Simulation summary

formula  space group  case  expt.  functional  remark  result
S2 Se2 Te1 Zn5  No. 44  -  -  MACE-MPA-0 (machine-learned potential)  -  lowest zone-center optical phonon frequency (negative if imaginary) 41.14 cm⁻¹
In6 S1 Te5  -  isolated sheet  -  GGA-PBE  doubtful  ionization potential (IP) 5.47 eV
Ca3 S1 Se2(112̄0) slab  No. 187  10.2 Å film  -  revPBE+D3(BJ)  doubtful: it includes the strain energy of another functional's geometry  surface formation energy 1.07 J/m2
Ta  Im-3m  (110) surface, 14.1 Å film  work function = 4.8 eV (bcc, single crystal, (110) face, thermionic emission)  GGA-PBEsol  -  WF 4.83 eV
Al2 B1 Ga3 N6  No. 156  -  -  HSEsol  -  calculated E_g 4.03 eV
Tl2ClI  Amm2  sheet, 1 layer  -  rev-vdW-DF2  doubtful  E_vac − E_CBM 2.93 eV
Hf3 S4 Se2  No. 12  -  -  rev-vdW-DF2  -  orientationally averaged effective hole mass (harmonic average) 0.611 mₑ
MoSe2  P63/mmc  Fe substituting for Mo, under -3% of biaxial strain in the (0001) plane, 1 in 8  -  vdW-DF-C09  doubtful  net spin magnetic moment per cell 2 μ_B
Br1 Cl5 Cs2 Ge1 Sn1  No. 47  -  -  GGA-PBEsol  -  V/N 31.6 Å^3/atom
Pd4 S1 Se4 Te3  No. 1  -  -  PET-OMAD-S (machine-learned potential)  -  shear modulus (VRH average) 22.35 GPa; Hill-averaged Young's modulus 61.75 GPa; frequency of the highest optical mode at Γ in the computed cell 263.3 cm⁻¹; Poisson's ratio (Voigt–Reuss–Hill average) 0.381; longitudinal acoustic velocity (polycrystalline average) 3.891 km s⁻¹; transverse acoustic velocity v_T in polycrystalline form 1.704 km s⁻¹
Sn2GeSeTe2  P3m1  neutral Sn-on-Te antisite (next to 6 Sn), 24-atom cell  -  GGA-PBEsol  -  mean outward displacement of first-shell atoms from the defect site -0.111 Å; maximum host-atom displacement 0.134 Å
cubic cesium hexafluoroaluminate  -  neutral missing Al atom (v_Al), 40-atom cell  -  GGA-PBEsol  -  net spin magnetic moment per cell 3 μ_B; maximum spin magnetic moment on a single atom 0.374 μ_B
Pb2 S1 Te1  No. 166  Se substituting for S (Se_S), under -1.5% of biaxial strain in the (0001) plane ({111} on the underlying cubic axes), 1 in 7  -  GGA-PBE  -  unit cell dimension a 4.371 Å; c-axis lattice parameter 22.26 Å; average distance from the impurity site to the 6 nearest atoms 3.089 Å; ΔV_atom/V_atom 0.497 %
Ag2 Bi1 Li4 Sb1  No. 115  -  -  MACE-MPA-0 (machine-learned potential)  -  ΔH_mix relative to Li₂AgBi (F4̄3m) and Li₂AgSb (F4̄3m) 2.228 meV/atom
β-silicon nitride(0001) slab  No. 176  4.4 Å film  bulk Si3N4 (amorphous): band gap = 5.0 eV (approximate value)  HSE06@PBE  -  calculated E_g 2.55 eV
silica  No. 82  -  SiO2 (phase not stated): band gap = 9.0 eV (300 K)  HSE06@PBE  -  calculated E_g 7.43 eV
Pb2SSe  R-3m  (11-20) surface, 4.2 Å film  -  WC  -  ionization potential (IP) 4.69 eV
cubic aluminum phosphide  -  -  -  MACE-MPA-0+D3(BJ) (machine-learned potential)  -  V/N 20.1 Å^3/atom
gallium niobate(100) slab  No. 119  3.8 Å film  -  BLYP  -  ionization potential (IP) 7.62 eV
Ti2PtNiSi2  Pmn21  (100) surface, 5.6 Å film  -  GGA-PBEsol  -  WF 4.56 eV
As1 B5 N2 P2  No. 8  neutral P-on-B antisite defect (P_B) (site 3 of 5), 40-atom cell, from the pure elements  -  PET-OMat-S (machine-learned potential)  -  E_f 1.93 eV
C3 Ge1 Si4(010) slab  No. 8  6.4 Å film  -  r²SCAN  -  ionization potential (IP) 5.06 eV
Ba2 O6 Ru1 Zr1  No. 123  Cs substituting for Ba (Cs_Ba), 1 in 8  -  r²SCAN  doubtful  net spin magnetic moment per cell 10.04 μ_B
Al1 I2 Pd5  No. 139  isolated sheet, 1 layer  -  GGA-PBE  doubtful  D(E) averaged from about 0.2 eV below to about 0.2 eV above E_F 0.449 states/eV per atom
molybdenum phosphide(101̄0) slab  No. 194  5.5 Å film  -  GGA-PBEsol  -  D(E) averaged from about 0.2 eV below to about 0.2 eV above E_F 0.751 states/eV per atom
Al1 As1 Ga3 In2 P5  No. 1  -  -  PET-MAD-S 1.6+D3(BJ) (machine-learned potential)  -  V/N 22.1 Å^3/atom
GaAlAsSb  P3m1  Ti substituting for Al, 1 in 9  -  SevenNet-l3i5 (machine-learned potential)  -  energy of substitution 0.32 eV
magnesium silicon nitride(112̄0) slab  No. 156  4.6 Å film  -  PET-OMat-S+D3(BJ) (machine-learned potential)  -  surface formation energy 1.64 J/m2
As2 Ga2 In1 P1  No. 156  Si substituting for Ga (Si_Ga) (next to 1 As and 3 P), 1 in 8  -  BLYP  doubtful  net spin magnetic moment per cell 0.318 μ_B; maximum spin magnetic moment on a single atom 0.066 μ_B
C3 Hf4 N1  No. 221  neutral missing C atom (v_C), 32-atom cell  -  GGA-PBE  -  D(E) averaged from about 0.4 eV below to about 0.4 eV above E_F 0.200 states/eV per atom
Hf1 Si4 Ti1  No. 38  neutral missing Si atom (v_Si) (site 3 of 4), 30-atom cell, from the pure elements  -  revPBE  doubtful: it includes the strain energy of another functional's geometry  E_f 1.25 eV
Na4SnS4  P-421c  (001) surface, 10.5 Å film  -  WC  doubtful: it includes the strain energy of another functional's geometry  surface formation energy 0.40 J/m2